Task: estimate the r2SCAN+rVV10 result for monoclinic C12H19Cl3O2 (P21, monoclinic).
Answer: 11 component of the elastic stiffness tensor in Voigt notation 16.2 GPa, 12 component of the elastic stiffness tensor in Voigt notation 5.2 GPa, 13 component of the elastic stiffness tensor in Voigt notation 7.6 GPa, 22 component of the elastic stiffness tensor in Voigt notation 17.6 GPa, 23 component of the elastic stiffness tensor in Voigt notation 3.4 GPa and 33 component of the elastic stiffness tensor in Voigt notation 20.2 GPa

Task: estimate the r2SCAN+U result for NaAg2NiF6 (P21/c).
Answer: local magnetic moment on Ag 0.32 Bohr magnetons and local magnetic moment on Ni 1.76 Bohr magnetons